According to hybrid DFT (HSE06), LuNi2Si2 (space group I4/mmm) (r2SCAN structure) has a specific Sharvin conductance, (001) plane of 0.906 ×10¹⁵ S/m², a specific Sharvin conductance, (100) plane of 0.689 ×10¹⁵ S/m², a specific Sharvin conductance, (110) plane of 0.655 ×10¹⁵ S/m², a specific Sharvin conductance, (101) plane of 0.742 ×10¹⁵ S/m² and a specific Sharvin conductance, (111) plane of 0.686 ×10¹⁵ S/m².

At the RPBE level, scandium digermanide (ScGe2) (space group Cmcm) (remark: not checked against measurements) shows a specific Sharvin conductance, (001) plane of 0.695 ×10¹⁵ S/m², a specific Sharvin conductance, (100) plane of 0.573 ×10¹⁵ S/m², a specific Sharvin conductance, (010) plane of 0.460 ×10¹⁵ S/m², a specific Sharvin conductance, (110) plane of 0.568 ×10¹⁵ S/m², a specific Sharvin conductance, (101) plane of 0.616 ×10¹⁵ S/m² and a specific Sharvin conductance, (011) plane of 0.692 ×10¹⁵ S/m².

At the hybrid DFT (HSE06) level, B2 HfOs (DFT-r2SCAN optimised crystal structure) shows a specific Sharvin conductance, (001) plane of 0.204 ×10¹⁵ S/m², a specific Sharvin conductance, (110) plane of 0.208 ×10¹⁵ S/m² and a specific Sharvin conductance, (111) plane of 0.209 ×10¹⁵ S/m².

At the hybrid DFT (HSE06) level, D022 VNi3 (space group I4/mmm) (remark: not checked against measurements; this method has a lower state, which isn't used) shows a specific Sharvin conductance, (001) plane of 0.563 ×10¹⁵ S/m², a specific Sharvin conductance, (100) plane of 0.593 ×10¹⁵ S/m², a specific Sharvin conductance, (110) plane of 0.637 ×10¹⁵ S/m², a specific Sharvin conductance, (101) plane of 0.586 ×10¹⁵ S/m², a specific Sharvin conductance, (111) plane of 0.629 ×10¹⁵ S/m² and an orientation-averaged ballistic conductance per unit area of 0.602 ×10¹⁵ S/m².

According to DFT (PBEsol), YZnGe (space group P63/mmc) (r2SCAN structure) has a specific Sharvin conductance, (0001) plane of 0.150 ×10¹⁵ S/m², a specific Sharvin conductance, (10-10) plane of 0.237 ×10¹⁵ S/m², a specific Sharvin conductance, (11-20) plane of 0.236 ×10¹⁵ S/m² and a specific Sharvin conductance, (10-11) plane of 0.236 ×10¹⁵ S/m².

At the DFT (r2SCAN) level, Co1 Si1 Ta1 (space group Pnma) (r2SCAN-optimized geometry with lattice parameters b < a < c) shows a specific Sharvin conductance, (111) plane of 0.150 ×10¹⁵ S/m².

At the DFT (r2SCAN) level, Hf1 Ni3 (space group P63/mmc) (DFT-r2SCAN optimised crystal structure) shows a specific Sharvin conductance, (0001) plane of 0.308 ×10¹⁵ S/m², a specific Sharvin conductance, (10-10) plane of 0.163 ×10¹⁵ S/m², a specific Sharvin conductance, (11-20) plane of 0.164 ×10¹⁵ S/m² and a specific Sharvin conductance, (10-11) plane of 0.245 ×10¹⁵ S/m².

According to LAK, L12 Al3Li (remark: not checked against measurements) has a specific Sharvin conductance, (001) plane of 0.897 ×10¹⁵ S/m², a specific Sharvin conductance, (110) plane of 0.905 ×10¹⁵ S/m², a specific Sharvin conductance, (111) plane of 0.880 ×10¹⁵ S/m² and an orientation-averaged ballistic conductance per unit area of 0.899 ×10¹⁵ S/m².

At the LAK level, NiSi2 (space group Fm-3m) (remark: not checked against measurements) shows a specific Sharvin conductance, (001) plane of 0.492 ×10¹⁵ S/m², a specific Sharvin conductance, (110) plane of 0.520 ×10¹⁵ S/m², a specific Sharvin conductance, (111) plane of 0.550 ×10¹⁵ S/m² and an orientation-averaged ballistic conductance per unit area of 0.524 ×10¹⁵ S/m².

According to LAK, D022-TiGa3 (space group I4/mmm) (r2SCAN structure) has a specific Sharvin conductance, (001) plane of 0.493 ×10¹⁵ S/m², a specific Sharvin conductance, (100) plane of 0.546 ×10¹⁵ S/m², a specific Sharvin conductance, (110) plane of 0.498 ×10¹⁵ S/m², a specific Sharvin conductance, (101) plane of 0.546 ×10¹⁵ S/m² and a specific Sharvin conductance, (111) plane of 0.503 ×10¹⁵ S/m².

According to DFT (PBEsol), CaZn2 (space group Imma) (r2SCAN structure, axes a < b < c) has a specific Sharvin conductance, (111) plane of 0.518 ×10¹⁵ S/m².

According to hybrid DFT (HSE06), MnP-type iridium monosilicide (r2SCAN-optimized geometry with lattice parameters b < a < c) (remark: the lattice has imaginary phonons at 295 K in one or more functionals) has a specific Sharvin conductance, (001) plane of 0.297 ×10¹⁵ S/m², a specific Sharvin conductance, (100) plane of 0.163 ×10¹⁵ S/m², a specific Sharvin conductance, (010) plane of 0.673 ×10¹⁵ S/m², a specific Sharvin conductance, (110) plane of 0.586 ×10¹⁵ S/m², a specific Sharvin conductance, (101) plane of 0.221 ×10¹⁵ S/m² and a specific Sharvin conductance, (011) plane of 0.622 ×10¹⁵ S/m².